DFT results

According to rev-vdW-DF2//r2SCAN+rVV10, the reaction Hf(OCH3)* + Cl* + CH3OH(g) → Hf(OCH3)2* + HCl(g) at a top Hf atom (originally bonded to 4 O and 3 Cl) on chlorinated (1̄11) facet of m-HfO₂ carrying 9.2 Cl per square nanometre (lateral cell area of 1.31 nm²) (remark: not checked against measurements; includes the strain of a crowded layer; may include a rearrangement of the surface) has a reaction energy of the ligand's uptake of -0.32 eV.